Compound	Space group	Theory	Remark	Result
Ir3NiCoLa	P-6m2	r2SCAN	the magnetic order is undecided	largest atomic magnetic moment 1.87 μB; saturation magnetisation μ_0M_s 0.00 T; modulus of the electron spin polarization P(EF) 0.00 %; ferromagnetic stabilization energy relative to the lowest competing magnetic order -1 meV per magnetic atom
Co2LaF7	P212121	r2SCAN+U	-	largest atomic magnetic moment 2.63 μB; saturation magnetisation μ_0M_s 0.00 T; ferromagnetic stabilization energy relative to the lowest competing magnetic order -5 meV per magnetic atom
Co2B6O12F3N	R-3	r2SCAN+U+rVV10	the magnetic order is undecided	largest atomic magnetic moment 2.65 μB; saturation magnetisation μ_0M_s 0.32 T; ferromagnetic stabilization energy relative to the lowest competing magnetic order 0.0 meV per magnetic atom
NiTe (nickel(II) telluride)	P4/nmm	r2SCAN+rVV10	-	largest atomic magnetic moment 0.47 μB; saturation magnetisation μ_0M_s 0.00 T; modulus of the electron spin polarization P(EF) 0.00 %; ferromagnetic stabilization energy relative to the lowest competing magnetic order -9 meV per magnetic atom
SnCr2Se5	Cmc21	r2SCAN+rVV10	-	largest atomic magnetic moment 2.90 μB; saturation magnetisation μ_0M_s 0.00 T; ferromagnetic stabilization energy relative to the lowest competing magnetic order -9 meV per magnetic atom
Al2Ni2O5	P21/m	r2SCAN+U	-	largest atomic magnetic moment 1.65 μB; saturation magnetisation μ_0M_s 0.00 T; ferromagnetic stabilization energy relative to the lowest competing magnetic order -108 meV per magnetic atom
ScCu3O6	Cmmm	r2SCAN+U	-	largest atomic magnetic moment 0.94 μB; saturation magnetisation μ_0M_s 0.00 T; ferromagnetic stabilization energy relative to the lowest competing magnetic order -46 meV per magnetic atom
NiScAlS4	P2/c	r2SCAN+rVV10	-	largest atomic magnetic moment 1.35 μB; saturation magnetisation μ_0M_s 0.00 T; ferromagnetic stabilization energy relative to the lowest competing magnetic order -24 meV per magnetic atom